CsF$_5$ (cesium fluoride) (space group P6$_3$/mmc); r2SCAN shifted to the HSE06 gap; refractive index at 589 nm (E ⊥ c) 1.33; refractive index along the c axis at 589 nm 2.15
FrEuI$_3$ (francium europium iodide) (space group Cmcm); r2SCAN+rVV10 shifted to the HSE06 gap; RI at 589 nm (along a) 1.88; refractive index along the b axis at 589 nm 1.85; refractive index along the c axis at 589 nm 1.87
Tl$_2$BaTa$_2$O$_7$ (thallium barium tantalum oxide) (space group I4/mmm); r2SCAN shifted to the HSE06 gap; refractive index at 589 nm (E ⊥ c) 2.30; refractive index along the c axis at 589 nm 2.31
FeUI$_6$ (iron uranium iodide) (space group C2/m); r2SCAN+U+rVV10 shifted to the HSE06 gap; refractive index at 589 nm in a direction 22° from the b axis 2.15; refractive index for 589 nm light polarised at an angle of 23° to the a-axis 2.16; refractive index n for 589 nm light polarised almost normal to the a–b plane 2.31
C$_{12}$H$_{17}$FN$_2$O$_3$ (space group P-1); r2SCAN+rVV10 shifted to the HSE06 gap; 589 nm refractive index for polarization 39° off the c-axis 1.52; refractive index for 589 nm light polarised at an angle of 34° to the a-axis 1.70; refractive index at 589 nm in a direction 36° from the b axis 1.86
NaInNpBr$_6$ (sodium indium neptunium bromide) (space group P-31c); r2SCAN+rVV10 shifted to the HSE06 gap; refractive index at 589 nm (E ⊥ c) 1.70; refractive index along the c axis at 589 nm 1.44
BiIn$_2$GaS$_6$ (bismuth indium gallium sulfide) (space group C2/c); r2SCAN shifted to the HSE06 gap + spin-orbit coupling; refractive index for 589 nm light polarised at an angle of 49° to the a-axis 3.06; refractive index along the b axis at 589 nm 3.21; 589 nm refractive index for polarization 26° off the c-axis 3.48
YMnInBr$_6$ (yttrium manganese indium bromide) (space group P-31c); r2SCAN+U+rVV10 shifted to the HSE06 gap; refractive index at 589 nm (E ⊥ c) 2.04; refractive index along the c axis at 589 nm 2.05
Na2Tl2B10O17 (space group C2/c); r2SCAN shifted to the HSE06 gap; refractive index for 589 nm light polarised at an angle of 36° to the a-axis 1.62; refractive index along the b axis at 589 nm 1.67; 589 nm refractive index for polarization 21° off the c-axis 1.68
Na$_2$MnTe$_2$ (sodium manganese telluride) (space group Ibam); r2SCAN+rVV10 shifted to the HSE06 gap; RI at 589 nm (along a) 2.52; refractive index along the b axis at 589 nm 2.48; refractive index along the c axis at 589 nm 2.59
Sr(SH)Br (space group P63mc); r2SCAN+rVV10 shifted to the HSE06 gap; refractive index at 589 nm (E ⊥ c) 1.84; refractive index along the c axis at 589 nm 1.81
KZnCrF$_6$ (potassium zinc chromium fluoride) (space group P-31c); r2SCAN+U shifted to the HSE06 gap; refractive index at 589 nm (E ⊥ c) 1.45; refractive index along the c axis at 589 nm 1.43
SrV$_2$O$_5$ (strontium vanadium oxide) (space group Pmmn); r2SCAN+U shifted to the HSE06 gap; RI at 589 nm (along a) 1.97; refractive index along the b axis at 589 nm 2.01; refractive index along the c axis at 589 nm 2.10
Rb$_2$LiAlH$_6$ (rubidium lithium aluminum hydride) (space group P-3m1); r2SCAN shifted to the HSE06 gap; refractive index at 589 nm (E ⊥ c) 1.74; refractive index along the c axis at 589 nm 1.76
europium(II) thiosilicate (space group P2$_1$); r2SCAN shifted to the HSE06 gap; refractive index at 589 nm nearly normal to the bc plane 2.42; refractive index along the b axis at 589 nm 2.47; 589 nm refractive index for polarization 4° off the c-axis 2.72
Li4GdBiO6 (space group C2); r2SCAN shifted to the HSE06 gap; 589 nm refractive index for polarization 29° off the c-axis 1.98; refractive index for 589 nm light polarised at an angle of 12° to the a-axis 2.02; refractive index along the b axis at 589 nm 2.05